DFT results

| Compound | Case | Functional | Shortest W-Al contact [angstrom] | Shortest W-Ni contact [angstrom] | Tungsten solute charge by Bader partitioning [e] | Expansion normal to the boundary relative to the clean boundary [angstrom] |
|---|---|---|---|---|---|---|
| W substituting for Ni at the Σ3 (111)[1-10] symmetric tilt grain boundary in CsCl-type NiAl | 3.52 solute atoms per nm² | r2SCAN meta-GGA | 2.53 | 2.66 | -2.45 | 0.14 |